compound, method, remark, DC dielectric constant
non-crystalline Si0.65La0.21Al0.14O1.825, r²SCAN, a learned potential made the glass, 7.78
non-crystalline La0.61Hf0.39O1.695, r²SCAN, a learned potential made the glass, 22.4
non-crystalline Zn0.69Ge0.14Al0.11W0.06O1.315, r²SCAN, a learned potential made the glass, 11.3
non-crystalline Al0.29Si0.28Ba0.22Ge0.21O1.635, r²SCAN, a learned potential made the glass, 8.14